PBEsol+D3(BJ) gives the (0001) face of rhombohedral In2S3 (R-3c, #167) (8.9 Å film) an electron affinity of 5.14 eV.

DFT (PBEsol) gives the (100) face of orthorhombic TaWMo (Fmm2, #42) (4.8 Å film) a surface energy of 3.77 J m-2.

revPBE gives Cs4Pb2SnGeI12 (Pm) (remark: doubtful: it includes the strain energy of another functional's geometry) a formation energy referenced to the Pmc21 phases of Cs2PbSnI6 and Cs2PbGeI6 of 0.619 meV per atom.

r2SCAN meta-GGA gives Ga_{Cd} (next to 2 S and 2 Te) in monoclinic Cd2Zn4S3Te3 (Cm, #8) (1 in 6) a unit-cell parameter a of 13.81 angstrom, a unit-cell parameter b of 4.195 angstrom, a cell parameter along the c axis of 11.77 angstrom, an average nearest-neighbor distance at the 4-coordinate dopant site of 2.538 angstrom and a volumetric strain based on volume per atom of -0.404 %.

PBEsol+D3 predicts that In_{Ge} in ilmenite-type ZnGeO3 (R-3, #148) (1 in 8) has a net spin magnetization integrated over the cell of 1 Bohr magnetons and a maximum site-projected spin moment of 0.100 Bohr magnetons.

DFT (PBEsol) predicts that the (010) face of monoclinic Sn2Ge4Se3Te3 (Cm, #8) (18.8 Å film) has a valence band maximum below the vacuum level of 4.49 eV.

optB88-vdW predicts that the (100) face of tetragonal ZrCuSiAs (P4/nmm, #129) (3.6 Å film) (remark: doubtful: it includes the strain energy of another functional's geometry) has a surface energy of 1.63 J m-2.

PBE+D3(BJ) predicts that P_{S} (site 7 of 7) in trigonal W2V2S7Te (P3m1, #156) (4.76% P) has an average DOS within approximately ±0.4 eV of the Fermi level of 0.460 states/eV per atom, a spin polarisation near the Fermi level of -21.86 %, a net spin magnetization integrated over the cell of 4.32 Bohr magnetons and a maximum site-projected spin moment of 0.754 Bohr magnetons.